DFT results

With HSE12s, we obtain for the (110) facet of La5As4Bi (space group I4/mmm) (film 9.3 angstroms in thickness) (remark: doubtful: it includes the strain energy of another functional's geometry) a surface energy σ of 0.55 J/m².
With DFT (r2SCAN), we obtain for a Re-on-Cu substitution in Ba2CuO3 (space group Immm) (sublattice concentration 1/5) (remark: doubtful) a highest spin moment of any atom of 0.438 μB.